{"compound": "GaGe2SbSe5", "space_group": "P3m1", "system": "on the lattice of ScGe2SbSe5", "method": "rVV10", "electronic DOS in a window of about ±0.2 eV centered on the Fermi energy [states/eV per atom]": 0.339}
{"compound": "Cu3Sc", "space_group": "P63/mmc, hexagonal", "method": "DFT (LDA)", "electronic DOS in a window of about ±0.2 eV centered on the Fermi energy [states/eV per atom]": 0.566}
{"compound": "Ga2AgGe5", "space_group": "Fmmm, orthorhombic", "method": "LDA (VWN)", "electronic DOS in a window of about ±0.2 eV centered on the Fermi energy [states/eV per atom]": 0.382}
{"compound": "Ta2Si3C5", "space_group": "P3m1, trigonal", "system": "under uniaxial strain of -1.5% in the [0001] direction", "method": "hybrid DFT (HSE06)", "electronic DOS in a window of about ±0.2 eV centered on the Fermi energy [states/eV per atom]": 0.232, "strain-induced change in total energy [meV/atom]": 3.074, "axial stress under uniaxial loading (tensile positive) [GPa]": -5.567}
{"compound": "SnCd2Mg", "space_group": "P4/mmm, tetragonal", "method": "WC", "electronic DOS in a window of about ±0.2 eV centered on the Fermi energy [states/eV per atom]": 0.416}
{"compound": "LaYRuPd", "space_group": "F-43m", "method": "rVV10", "electronic DOS in a window of about ±0.2 eV centered on the Fermi energy [states/eV per atom]": 0.583, "mean Fermi velocity ⟨v_F⟩ [10⁵ m/s]": 3.563}
{"compound": "RuCaBa2Se6", "space_group": "I4/m, tetragonal", "method": "DFT (r2SCAN)", "electronic DOS in a window of about ±0.2 eV centered on the Fermi energy [states/eV per atom]": 0.326, "arithmetic mean of the Voigt and Reuss shear moduli [GPa]": 21.94, "VRH Young's modulus [GPa]": 57.92, "stiffness matrix element C11 [GPa]": 108.4, "stiffness matrix element C12 [GPa]": 47.64, "stiffness matrix element C13 [GPa]": 22.11}
{"compound": "Al4CuCo", "space_group": "R-3m, rhombohedral", "method": "DFT (LDA)", "electronic DOS in a window of about ±0.2 eV centered on the Fermi energy [states/eV per atom]": 0.472}
{"compound": "ScLuTe", "space_group": "P4/nmm, tetragonal", "method": "SOGGA", "electronic DOS in a window of about ±0.2 eV centered on the Fermi energy [states/eV per atom]": 0.838}
{"compound": "SnCuNi2", "space_group": "I4/mmm, tetragonal", "system": "biaxially strained by -2% in the (001) plane", "method": "r2SCAN+rVV10", "electronic DOS in a window of about ±0.2 eV centered on the Fermi energy [states/eV per atom]": 0.452, "mean Fermi velocity ⟨v_F⟩ [10⁵ m/s]": 5.914, "strain-induced change in total energy [meV/atom]": 3.225, "average of the two in-plane principal stresses (tension taken as positive) [GPa]": -2.974}
{"compound": "Mo2V3", "space_group": "R-3m, rhombohedral", "system": "pressurized to 6 GPa", "method": "hybrid DFT (HSE06)", "electronic DOS in a window of about ±0.2 eV centered on the Fermi energy [states/eV per atom]": 0.542}
{"compound": "Sc3YC2Te2", "space_group": "P3m1, trigonal", "method": "hybrid DFT (HSE06)", "electronic DOS in a window of about ±0.2 eV centered on the Fermi energy [states/eV per atom]": 0.177}
{"compound": "A15 SnTa3", "method": "vdW-DF3-opt1", "electronic DOS in a window of about ±0.2 eV centered on the Fermi energy [states/eV per atom]": 1.240}
{"compound": "cubic GaFeMn2", "system": "biaxially strained by -2% in the (001) plane", "method": "PBEsol+SOC", "electronic DOS in a window of about ±0.2 eV centered on the Fermi energy [states/eV per atom]": 1.573, "largest local spin magnetic moment μ_spin [Bohr magnetons]": 2.021, "largest orbital moment magnitude on any atom [Bohr magnetons]": 0.067}
{"compound": "Co2NdMgP2", "space_group": "P-3m1, trigonal", "method": "BEEF-vdW", "electronic DOS in a window of about ±0.2 eV centered on the Fermi energy [states/eV per atom]": 0.755, "spin polarisation near the Fermi level [%]": 14.62, "largest local spin magnetic moment μ_spin [Bohr magnetons]": 3.127}
{"compound": "ScSb", "space_group": "P63/mmc", "system": "at 0.5 GPa", "method": "r2SCAN+rVV10", "electronic DOS in a window of about ±0.2 eV centered on the Fermi energy [states/eV per atom]": 0.190, "mean Fermi velocity ⟨v_F⟩ [10⁵ m/s]": 5.051}
{"compound": "VTi2C", "space_group": "P63/mmc, hexagonal", "method": "DFT (PBEsol)", "electronic DOS in a window of about ±0.2 eV centered on the Fermi energy [states/eV per atom]": 1.086}
{"compound": "Co4AlTa", "space_group": "F-43m, cubic", "method": "TM", "electronic DOS in a window of about ±0.2 eV centered on the Fermi energy [states/eV per atom]": 1.234}
{"compound": "MgPd3Ag2", "space_group": "P-3m1", "method": "WC", "electronic DOS in a window of about ±0.2 eV centered on the Fermi energy [states/eV per atom]": 0.214}
{"compound": "Ta5C2Ge2Sn", "space_group": "R3m, rhombohedral", "method": "optB88-vdW", "electronic DOS in a window of about ±0.2 eV centered on the Fermi energy [states/eV per atom]": 0.715}
{"compound": "VIr", "space_group": "I41/amd", "system": "on the lattice of TaIr", "method": "r2SCAN-L", "electronic DOS in a window of about ±0.2 eV centered on the Fermi energy [states/eV per atom]": 1.133, "mean Fermi velocity ⟨v_F⟩ [10⁵ m/s]": 2.655}
{"compound": "AuIrTi4", "space_group": "P4/mmm, tetragonal", "system": "in the Ti4IrCu lattice", "method": "r2SCAN+SOC", "electronic DOS in a window of about ±0.2 eV centered on the Fermi energy [states/eV per atom]": 0.448}
{"compound": "GaRh", "space_group": "Pm-3m, cubic", "system": "in the CoGa lattice", "method": "hybrid DFT (HSE06)", "electronic DOS in a window of about ±0.2 eV centered on the Fermi energy [states/eV per atom]": 0.183, "mean Fermi velocity ⟨v_F⟩ [10⁵ m/s]": 7.816}
{"compound": "ZrAl", "space_group": "P-3m1, trigonal", "method": "DFT (r2SCAN)", "electronic DOS in a window of about ±0.2 eV centered on the Fermi energy [states/eV per atom]": 0.606, "mean Fermi velocity ⟨v_F⟩ [10⁵ m/s]": 4.885, "Drude plasma energy ħω_p averaged over directions [eV]": 4.743, "basal-plane Drude plasma energy ħω_p [eV]": 5.541, "Drude plasma energy ħω_p along the c axis [eV]": 2.464, "ρ × λ (directional average) [10⁻¹⁶ Ω m²]": 12.71}